Calculations on a F atom occupying an O lattice site (FO) in anatase-type ZrO2 (x_F = 5%) with r2SCAN meta-GGA yield a lattice parameter a of 4.044 Å, a c lattice constant of 10.62 Å, an average of the 3 shortest interatomic distances from the doping site of 2.250 Å and a ΔV_atom/V_atom of 0.755 %. Measurements on TiCl3 (R-3) find a = 6.122, c = 17.5 Å (α, X-ray diffraction) and a density of 2.66 g/cm³ (α, 293 K, pycnometry). With PBE+D3(BJ), we obtain for α-TiCl3 (space group R-3) a lattice parameter a of 5.940 Å, a c lattice constant of 17.45 Å, a mass density of 2.882 g/cc, a mean nearest-neighbor separation of 2.411 Å and an average spacing between adjacent layers of 5.816 Å. With DFT (PBEsol), we obtain for MgZnO2 (space group Cmmm) a lattice parameter a of 7.752 Å, a cell length b of 7.801 Å, a c lattice constant of 3.278 Å, a mass density of 4.078 g/cc, a mean nearest-neighbor separation of 1.948 Å and an average distance d_avg from Mg to the 4 nearest atoms of 1.971 Å. With DFT (PBE), we obtain for a W atom occupying a Hf lattice site (WHf) (site 3 of 3) in Hf5ZrN6 (space group P-6m2) (x_W = 20%) a lattice parameter a of 3.106 Å, a c lattice constant of 16.56 Å, an average of the 6 shortest interatomic distances from the doping site of 2.198 Å and a ΔV_atom/V_atom of -2.429 %.